rhombohedral C3H12GaN in R3m, No. 160 was studied in PET-MAD-S 1.6+D3(BJ) (machine-learned potential), where its formation energy equals -0.09 eV/atom.